DFT results

| Compound | Space group | Functional | Remark | Result | experimental value |
|---|---|---|---|---|---|
| monoclinic CdBiO2Br | P2_1/m, monoclinic | r2SCAN+rVV10 | - | density 7.30 g/cm^3; energy relative to competing phases -12 meV per atom; cohesion energy 3.52 eV atom⁻¹ | - |
| tetragonal intermetallic Ho2RuPt | P4/mmm, tetragonal | r2SCAN | - | formation energy per atom -0.94 eV atom⁻¹ | - |
| Ag3PS4 | Pmn21 | r2SCAN | - | formation energy per atom -0.27 eV atom⁻¹ | - |
| tetragonal MgBa2Si2O7 | P-42_1m, tetragonal | r2SCAN | - | formation energy per atom -3.22 eV atom⁻¹ | - |
| SnS grown at 450 °C with anion share 1, incorporating 50% SnSe and 10^18.9 sodium atoms per cm³ | - | HSE (33% exact exchange) defect energies in mass action | - | common logarithm of the number of holes per cubic centimeter 19.05; log10 of the compensating charge density in e/cm³ 13.84; log10 concentration at the solubility limit (at./cm³) 19.53; supersaturation Δμ -0.162 eV | - |
| monoclinic titanium molybdenum ruthenium phosphide (TiMoRu2P2) | P2_1/m, monoclinic | r2SCAN | the magnetic order is undecided | magnetic moment 0.07 μB/atom | - |
| MoSe2: monolayer MoSe2 with 1 Mo, 1 Ti and 1 H added, structure c1be81 | - | r2SCAN | - | net change in energy since the start -2.64 eV | - |
| monoclinic lead cadmium uranium oxide (Pb2CdUO6) | P2_1/c, monoclinic | r2SCAN | - | density 9.28 g/cm^3; energy relative to competing phases 20 meV per atom; cohesion energy 5.01 eV atom⁻¹ | - |
| NaCl-type BaO | - | HSE06 | - | computed bandgap energy 3.30 eV | band gap 3.98 eV (NaCl structure, 2 K, direct, at X) |
| rhombohedral scandium indium oxide (ScInO3) | R-3, rhombohedral | r2SCAN | - | average volume per atom 12.2 Å3/atom | - |
| tetragonal cesium sodium tungsten oxide (Cs3NaW2O8) | P-4, tetragonal | DD-r2SCANH with spin-orbit coupling | - | computed bandgap energy 8.32 eV | - |
| MoTe2, doped with 10^20.7 cm⁻³ Nb, grown at 425 °C with anion share 0.3 and 10^0 bar of hydrogen, annealed at 425 °C | - | VASP (PBEsol) | - | common logarithm of the number of holes per cubic centimeter 20.70; acceptor ionization energy EA 0.0592 eV; supersaturation Δμ -0.231 eV | - |